| compound | space group | method | remark | result |
|---|---|---|---|---|
| ordered Cs1.5Rb0.5AuBi | No. 6 | PBEsol+D3(BJ) | doubtful: it relaxed to a cell whose proportions differ from the given one's by over 8% | volume 36.4 Å³/atom |
| SbGa2NAs2 | No. 44 | DFT (LDA) | - | lowest optical phonon at the zone centre (negative if imaginary) 20.58 cm⁻¹ |